1. ZrTi3Co2Ge2 (Pm, no. 6): PET-OMat-S (machine-learned potential) (remark: doubtful: the cell and its end members may not have kept one structure) ΔE_mix vs. Pmc21 Zr2CoGe and Pmc21 Ti2CoGe -2.142 meV/atom